Formula  Case  Functional  Remark  Result
OH-terminated amorphous HfO2 (6.7 OH nm⁻²)  reaction O-H* + MoOCl4 → O-MoOCl3* + HCl, supercell area of 1.19 nm²  r2SCAN+rVV10  not checked against measurements; one patch of a glass that a learned potential made  ΔE_rxn (separated reactants → separated products) -1.53 eV
methylated amorphous SiO2 (a model of SiOCH), with 2.8 Si-CH3 and 1.4 OH per nm², carrying the product of O-H* + Mo(PhEt)2 → O-Mo(PhEt)(PhEt·H)*  reaction Mo(PhEt)(PhEt·H)* + H2 → MoH(PhEt)* + PhEt·H2, supercell area of 1.45 nm²  optB88-vdW//r2SCAN+rVV10  not checked against measurements; one patch of a glass that a learned potential made; the precursor's own reaction is doubtful; the slab may have a lower form  reaction energy from the separated reactants to the adsorbed products 0.60 eV; ΔE_rxn (separated reactants → separated products) 1.22 eV; E_des of the gaseous product 0.63 eV
clean ruthenium (0001) surface  reaction Ru(tmm)(CO)3 → C7H5O3Ru* + H* (by C-H scission; Ru(tmm)(CO)3 = tricarbonyl(trimethylenemethane)ruthenium) at a full inhibitor layer of 1-hexene (bound by BuCHCH2 → C6H11* + ½ H2; 4.4 per nm²), less one molecule per cell,, supercell area of 1.57 nm²  optB88-vdW//r2SCAN+rVV10  not checked against measurements  reaction energy from the separated reactants to the adsorbed products -0.67 eV
clean copper (111) surface  reaction Ru(tmm)(CO)3 → Ru(tmm)(CO)2* + CO* (Ru(tmm)(CO)3 = tricarbonyl(trimethylenemethane)ruthenium) at a full inhibitor layer of HCOOH (bound by HCOOH → CHO2* + ½ H2; 6.7 per nm²), supercell area of 1.48 nm²  r2SCAN+rVV10  not checked against measurements; the inhibitors move aside, over an unknown barrier  reaction energy from the separated reactants to the adsorbed products 0.64 eV
clean (100)-oriented TiN surface  reaction [C2H6N]* + Mo(cht)(CO)3 → [C2H6N]Mo(cht)(CO)2* + CO (Mo(cht)(CO)3 = tricarbonyl(cycloheptatriene)molybdenum) at a full inhibitor layer of bis(dimethylamino)dimethylsilane (bound by SiMe2(NMe2)2 → SiC4H12N* + C2H6N*; 1.1 per nm²), less one molecule per cell,, supercell area of 1.78 nm²  optB88-vdW//r2SCAN+rVV10  not checked against measurements; other bonds change too  reaction energy from the separated reactants to the adsorbed products -0.38 eV; ΔE_rxn (separated reactants → separated products) 0.58 eV
bare W(110)  reaction HfCl4 → HfCl3* + Cl* at a full inhibitor layer of acetone (bound by acetone → C3H5O* + ½ H2; 4.7 per nm²), 1.48 nm² cell  r2SCAN+rVV10  not checked against measurements  reaction energy from the separated reactants to the adsorbed products -0.50 eV
amorphous Si3N4 with 4.3 NH2 and 4.3 NH per nm², carrying the product of N-H* + MoCp2H2 → N-MoH2(C5H5)* + CpH  reaction MoH2(C5H5)* + H2 → MoH3* + CpH, 1.16 nm² cell  r2SCAN+rVV10  not checked against measurements; its edge-sharing tetrahedra may be unusually reactive; one patch of a glass that a learned potential made; the slab has a lower form  reaction energy from the separated reactants to the adsorbed products 0.37 eV; ΔE_rxn (separated reactants → separated products) 2.75 eV; reaction energy including product desorption, relative to the separated reactants, with the surface annealed 2.17 eV; E_des of the gaseous product 2.38 eV
a-MoO3 surface (4.1 OH nm⁻²) representing the native oxide of molybdenum  reaction O-[C4H12NSi]* + Ru(EtCp)2 → O-Ru(EtCp)* + [C4H12NSi]EtCp (Ru(EtCp)2 = bis(ethylcyclopentadienyl)ruthenium) at a full inhibitor layer of bis(dimethylamino)dimethylsilane (bound by SiMe2(NMe2)2 + H* → SiC4H12N* + C2H7N; 2.0 per nm²), less one molecule per cell,, supercell area of 1.46 nm²  optB88-vdW//r2SCAN+rVV10  not checked against measurements; one patch of a glass that a learned potential made  reaction energy from the separated reactants to the adsorbed products 1.27 eV; ΔE_rxn (separated reactants → separated products) 2.60 eV